{"formula": "tetragonal Bi₂ScO₄I", "sg": "P4/mmm", "xc": "DFT-r2SCAN", "distance to the next valence band [eV]": 0.30}